diamond cubic silicon, pair made of an interstitial Cl atom and a substitutional C dopant, q = -1 / DFT-r2SCAN (remark: such values missed their lab check; one k-point can split like atoms by about 0.3 eV; the frozen core may make Si's shifts 10 to 20% too large) / initial-state contribution to the Si 2p XPS binding-energy shift from the pristine crystal, averaged over 3 atoms 2.1 Å from the defect centre: -0.10 eV / Si 2p XPS binding energy shift from the pristine host (initial-state approximation, one atom 3.3 Å away from the defect center): -0.08 eV / Si 2p XPS binding energy shift from the pristine host (initial-state approximation, one atom 3.7 Å away from the defect center): -0.15 eV / initial-state contribution to the Si 2p XPS binding-energy shift from the pristine crystal, averaged over 2 atoms 3.9 Å from the defect centre: -0.58 eV / Si 2p XPS binding energy shift from the pristine host (initial-state approximation, one atom 4.0 Å away from the defect center): -0.59 eV / initial-state contribution to the Si 2p XPS binding-energy shift from the pristine crystal, averaged over 3 atoms 4.1 Å from the defect centre: -0.32 eV
dissociative attachment process e + CrO2Br → Br⁻ + CrO2 in the gas phase / r²SCAN-D4//ωB97X-D3(BJ) (remark: not checked against measurements) / thermochemical reaction threshold ΔE(0 K): 0.17 eV
monoclinic HfO2 [P21/c], C migration by the interstitial mechanism, path: the lowest for long-range travel along one line, charge +4 / DFT-r2SCAN (remark: a rival form or path lies close; not checked against measurements) / volume of migration, defined as +∂Em/∂p: -10.9 Å3 / strain derivative of the migration barrier for biaxial strain in the (001) plane (tensile positive): -82 meV/% / strain derivative of the migration barrier for uniaxial stress along [100] (tensile strain positive): 204 meV/%
D023 ZrAl3 [I4/mmm] / optB88-vdW//rev-vdW-DF2 (remark: not checked against measurements) / Gf at 200 °C (harmonic phonon calculation): -0.465 eV atom⁻¹ / Gf at 300 °C (harmonic phonon calculation): -0.459 eV atom⁻¹ / Gf at 400 °C (harmonic phonon calculation): -0.452 eV atom⁻¹
dissociative electron ionisation of an isolated Si(O)HBr molecule giving neutral SiHBr, O⁺ and 2 outgoing electrons / r²SCAN-D4//ωB97X-D3(BJ) (remark: not checked against measurements) / thermochemical reaction threshold ΔE(0 K): 19.86 eV
α-cristobalite SiO2(101) surface with 4.9 single silanol groups per nm², N atom (in C4H13N2OSn; bonded to 2 C and Sn; one of 2 alike) of the adsorbed product of the step O-Sn(NMe2)3* + H2O → O-Sn(NMe2)2(OH)* + HNMe2 (earlier: Sn(NMe2)4 binds at O-H and loses NMe2 as HNMe2), θ = 0.61 nm⁻² / HSE06 ΔSCF on r²SCAN+rVV10 geometries (remark: its lab check passed, but had no case like this; the product may have lower forms) / nitrogen 1s ionisation energy referred to the adsorbate-free surface's vacuum level after calibration against a single measured line: 404.27 eV
gas-phase dissociative electron attachment e⁻ + VO(OMe) → VO + OCH3⁻ / PBE0-D3(BJ)//ωB97X-D3(BJ) (remark: not checked against measurements) / thermochemical reaction threshold ΔE(0 K): 2.34 eV
scandium monosilicide [Cmcm], C on the Si site / RPBE + defect scattering theory (remark: not checked against measurements) / isotropic average of the dilute-limit defect resistivity per at.%: 10.2 μΩ cm per at.%
amorphous InGaZnO4 of low density (5.53 g/cm³), H atom (of a hydroxyl; nearest O at 0.980 and 1.93 Å; its O has Ga at 1.87 Å (which has 4 O), In at 2.22 Å (6 O)) at interstitial H (charge +1; as a hydroxyl; nearest metals Ga at 2.4 Å, In at 2.7 Å, Ga at 2.8 Å, Zn at 2.9 Å and Ga at 2.9 Å) / LAK on r²SCAN geometries (remark: such values missed their lab check, which had only other elements; a learned potential made the glass) / ²H quadrupole coupling constant C_Q: 0.246 MHz / electric-field-gradient (EFG) asymmetry η: 0.06
wurtzite GaN with Be on 8.33% of the cation sites and Ti on 8.33% of the cation sites, stress-free, one quasi-random Ga40Be4Ti4N48 cell / DFT-r2SCAN (remark: not checked against measurements) / longitudinal bulk acoustic wave velocity along the c axis, open circuit: 8.04 km s⁻¹
the aqueous cleavage of the Ge-O bond of Ge(GeH3)3-OH (a cluster model of germanium) by HF2⁻, 3 further explicit waters, etchant at 1 mol/L, associative path / LC-ωPBE-D3(BJ)/SMD//B3LYP-D4 (remark: this method missed its lab check) / activation free energy at 25 °C (largest rise from the reactants or any earlier minimum): 56.7 kJ/mol / per-bond log10 TST rate (rate in s⁻¹) for 1 M etchant at T = 25 °C: 2.9
aqueous cleavage of the Si-O bond of Si(OH)2F-OSi(OH)3 (a cluster model of SiO2) by water (helped by NH4⁺), 1 M etchant, 3 more waters treated explicitly, associative channel / r²SCAN-D4/SMD//B3LYP-D4 (remark: this method missed its lab check; in ωB97M-V/SMD it lies below a neighboring minimum, so is no barrier from that side) / G_rel of the 4th TS (Si–O bond-breaking step, 25 °C, separated reactants as reference): 48.0 kJ/mol
non-crystalline Ga2O3, O atom (bonded to 3 Ga; 3.08 Å from the defect) (the highest in shift of 3 such) at an O vacancy (charge 0; the missing O was bonded to 3 Ga; nearest metals Ga at 1.3 Å, Ga at 1.8 Å, Ga at 1.9 Å, Ga at 3.2 Å and Ga at 3.4 Å) / DFT-r2SCAN (remark: not checked against measurements; a learned potential made the glass; includes a lasting rearrangement of the glass; with the core hole its sign may differ) / initial-state ΔBE(O 1s) vs. the O mean in the defect-free film: 0.85 eV / initial-state contribution to the O 1s binding energy shift, referenced to the same atom with no defect present: 0.75 eV
gaseous Mo(CO)3, name: tricarbonylmolybdenum / ωB97M-V//ωB97X-D3(BJ) (remark: unsure, as CCSD(T) disagrees) / adiabatic ionisation potential (AIP): 7.71 eV
cyclo-C(CHC)CH(O)CHCHCHCH_ads at the Ru(10-11) surface / r²SCAN+rVV10//rev-vdW-DF2 (remark: the same calculation in rev-vdW-DF2 missed its lab check) / formation energy taking CH4(g), H2O(g) and H2(g) as reference states: 6.99 eV
CH3C(CH)NC(CH3)(O)O* → CH3C(CH)NC(CH3)O* + O* on Cu(111) / harmonic transition-state theory on rev-vdW-DF2 (remark: this method missed its lab check on barriers) / lg(k_fwd/s⁻¹) at 200 °C: 11.1 / lg(k_fwd/s⁻¹) at 300 °C: 11.4 / lg(k_fwd/s⁻¹) at 400 °C: 11.7 / log10 of the reverse reaction rate per site in s⁻¹ at unit coverages and 300 °C: 4.8
dissociative electron ionisation of an isolated AsOI molecule giving neutral AsO, I⁺ and 2 outgoing electrons / CCSD(T)//ωB97X-D3(BJ) (remark: not checked against measurements) / thermochemical reaction threshold ΔE(0 K): 12.36 eV
reaction InCl2(NH2)(g) + e⁻ → InCl(NH2)⁺(g) + Cl(g) + 2e⁻ / CCSD(T)//ωB97X-D3(BJ) (remark: not checked against measurements) / thermochemical reaction threshold ΔE(0 K): 11.30 eV
NF3/β-Si3N4(0001) with 6.0 F nm⁻² and 6.0 NH nm⁻², not dissociated, surface concentration 0.67E14 cm-2 / r²SCAN+rVV10 (remark: not checked against measurements) / E_ads (negative for stable adsorption): -0.28 eV
amorphous ternary oxide containing indium and gallium in a mole ratio of 1 to 1, Ga atom (neighbours O at 1.82, 1.89, 1.98 and 2.05 Å; H at 1.66 Å; nearest metal Ga at 2.98 Å; 1.66 Å from the defect) at an O vacancy holding one H (charge +1; as H on metal; the missing O was bonded to 3 In and 1 Ga; nearest metals Ga at 1.9 Å, In at 2.2 Å, In at 2.5 Å, In at 2.8 Å and In at 3.2 Å) / HSE06 ΔSCF on r²SCAN geometries (remark: not checked against measurements; a learned potential made the glass; without the cell's charged background, about 0.2 eV higher per unit of positive charge) / gallium 2p core-level binding energy minus its mean value in the film without defects: -0.02 eV
individual HF molecule on an unsupported graphene monolayer containing a single-ring six-vacancy cluster with 6 N_C substitutions on its rim / rev-vdW-DF2 on r²SCAN+rVV10 geometries (remark: r2SCAN+rVV10 missed its lab check on the few such cases measured; partly strain, at r2SCAN+rVV10's lattice constant) / energy barrier Eb for crossing the membrane from the physisorption well: 0.44 eV
rupture of the silicon–oxygen bond of the low-k organosilicate model compound Si(CH3)2(OH)-OSi(OH)3 by HF in an aqueous medium, 1 M etchant, 3 more waters treated explicitly, associative channel / ωB97M-V/SMD//B3LYP-D4 (remark: this method missed its lab check) / activation free energy at 25 °C (largest rise from the reactants or any earlier minimum): 84.6 kJ/mol / per-bond log10 TST rate (rate in s⁻¹) for 1 M etchant at T = 25 °C: -2.0 / log k2 (Eyring, per bond, k2 in M⁻¹ s⁻¹, 25 °C, infinite dilution): -2.0
gallium nitride [P63mc], WZ, (11-22)[-1-123] shear loading, other σij = 0 / DFT-r2SCAN / strain perpendicular to the slip plane at a shear strain of 21%: 3.5 % / strain perpendicular to the slip plane at a shear strain of 24.5%: 4.3 % / strain perpendicular to the slip plane at a shear strain of 28%: 4.9 % / strain perpendicular to the slip plane at a shear strain of 29.8%: 5.2 % / strain perpendicular to the slip plane at a shear strain of 31.5%: 5.4 %
PF2* → PF* + F* on the Si-terminated CoSi2(111) surface / RPBE//rev-vdW-DF2 / activation energy from the adsorbed reactant: 0.62 eV